When a neutral zinc vacancy (site 1 of 4) in MgZn7O8 (C2, #5) (32-atom supercell) is calculated with r2SCAN, the mean radial shift ⟨Δr⟩ of the defect's first neighbours (negative if inward) is 0.199 Å and the largest host-atom relaxation distance is 0.218 Å.

We ran r2SCAN+D3(BJ) on a neutral tin vacancy (next to 3 S and 3 Se) in TaSn2S4Se2 (P1, #1) (36-atom supercell) and found that its mean radial shift ⟨Δr⟩ of the defect's first neighbours (negative if inward) is 0.074 Å and its largest host-atom relaxation distance is 0.394 Å.

We ran r2SCAN on a neutral Se-on-Ni antisite (4-fold site) in AgNi5Se8 (I-4m2) (28-atom cell) and found that its mean radial shift ⟨Δr⟩ of the defect's first neighbours (negative if inward) is 0.248 Å and its largest host-atom relaxation distance is 0.318 Å.

When a neutral cobalt antisite on the platinum site in Fe2CoPt (I-4m2, #119) (36-atom supercell) is calculated with r2SCAN, the mean radial shift ⟨Δr⟩ of the defect's first neighbours (negative if inward) is -0.052 Å and the largest host-atom relaxation distance is 0.129 Å.

We ran r2SCAN on a neutral Zn-on-Cd antisite in CdZn2SeTe2 (I-4m2) (30-atom cell) and found that its mean radial shift ⟨Δr⟩ of the defect's first neighbours (negative if inward) is -0.141 Å and its largest host-atom relaxation distance is 0.142 Å.

We ran r2SCAN on a neutral Zr-on-Ca antisite in Ca2ZrPd9 (P4/mmm) (24-atom cell) and found that its mean radial shift ⟨Δr⟩ of the defect's first neighbours (negative if inward) is -0.054 Å and its largest host-atom relaxation distance is 0.089 Å.

We ran r2SCAN on a neutral Pb vacancy (site 2 of 2) in MgPb3S4 (R-3m) (32-atom cell) and found that its mean radial shift ⟨Δr⟩ of the defect's first neighbours (negative if inward) is 0.083 Å and its largest host-atom relaxation distance is 0.085 Å.

When a neutral sulfur vacancy (site 6 of 8) in ZrNb2MoS8 (P3m1, #156) (36-atom supercell) is calculated with r2SCAN+rVV10, the mean radial shift ⟨Δr⟩ of the defect's first neighbours (negative if inward) is 0.350 Å and the largest host-atom relaxation distance is 1.396 Å.

When a neutral P vacancy (next to 4 B) in Al2B4N3P3 (C222) (48-atom cell) is calculated with r2SCAN, the mean radial shift ⟨Δr⟩ of the defect's first neighbours (negative if inward) is 0.223 Å and the largest host-atom relaxation distance is 0.246 Å.

We ran r2SCAN on a neutral Al vacancy in In3AlSb4 (Pm) (32-atom cell) and found that its mean radial shift ⟨Δr⟩ of the defect's first neighbours (negative if inward) is -0.271 Å and its largest host-atom relaxation distance is 0.421 Å.

When a neutral silicon vacancy (site 3 of 4) in Sn2GeSi2 (P1, #1) (30-atom supercell) is calculated with r2SCAN, the mean radial shift ⟨Δr⟩ of the defect's first neighbours (negative if inward) is -0.323 Å and the largest host-atom relaxation distance is 0.494 Å.

When a neutral palladium antisite on the magnesium site in Mg3Y3PdGa2 (P31m, #157) (27-atom supercell) is calculated with r2SCAN, the mean radial shift ⟨Δr⟩ of the defect's first neighbours (negative if inward) is -0.047 Å and the largest host-atom relaxation distance is 0.106 Å.